Simulation summary

With HSE06, we obtain for Ca on Al's site next to Zn on Al's site in wurtzite AlN (space group P63mc) (charge 0, spin 1, about C1 symmetry, nucleus: N with 3 Al at 1.90 to 1.94 Å and 1 Ca at 2.23 Å, with the most spin) a ¹⁴N isotropic hyperfine coupling constant of 11.4 MHz, a ¹⁴N anisotropic hyperfine constant b (A∥ = a + 2b) of 17.8 MHz, a ¹⁴N nuclear quadrupole coupling constant of 5.17 MHz, a quadrupolar asymmetry parameter ηQ of 0.01, an integrated spin magnetization in the atom's Voronoi volume of 0.751 electrons and an integrated s spin density inside the atomic PAW sphere of 0.018 electrons.
With HSE06, we obtain for the C–Mg complex (C_B–Mg_B) in h-BN (space group P6_3/mmc) (at the measured lattice, charge +1, spin 1/2, about C1 symmetry, nucleus: N with 3 B at 1.44 to 1.45 Å, 2.41 Å from the atom with the most spin) a ¹⁴N isotropic hyperfine coupling constant of 6.85 MHz, a ¹⁴N anisotropic hyperfine constant b (A∥ = a + 2b) of 2.22 MHz, a ¹⁴N nuclear quadrupole coupling constant of 0.20 MHz, a quadrupolar asymmetry parameter ηQ of 0.87, an integrated spin magnetization in the atom's Voronoi volume of 0.035 electrons and an integrated s spin density inside the atomic PAW sphere of 0.003 electrons.
Calculations on the B–Mg complex (B_Ga–Mg_Ga) in alpha-GaN (charge 0, spin 1/2, about C1 symmetry, nucleus: N with 4 Ga at 1.94 to 1.96 Å, 2.97 Å from the atom with the most spin) with HSE06 yield a ¹⁴N isotropic hyperfine coupling constant of 4.37 MHz, a ¹⁴N anisotropic hyperfine constant b (A∥ = a + 2b) of 2.45 MHz, a ¹⁴N nuclear quadrupole coupling constant of 0.17 MHz, a quadrupolar asymmetry parameter ηQ of 0.66, an integrated spin magnetization in the atom's Voronoi volume of 0.043 electrons and an integrated s spin density inside the atomic PAW sphere of 0.002 electrons.
With PBEsol on HSE06 geometries, we obtain for the B–Ge complex (B_Si–Ge_Si) in beta-Si3N4 (charge 0, spin 1/2, about Cs symmetry, nucleus: N with 1 B at 1.58 Å and 2 Si at 1.73 Å, 2.59 Å from the atom with the most spin, mean of 2 alike) a ¹⁴N isotropic hyperfine coupling constant of 2.18 MHz, a ¹⁴N anisotropic hyperfine constant b (A∥ = a + 2b) of 2.22 MHz, a ¹⁴N nuclear quadrupole coupling constant of -2.24 MHz and an integrated spin magnetization in the atom's Voronoi volume of 0.041 electrons.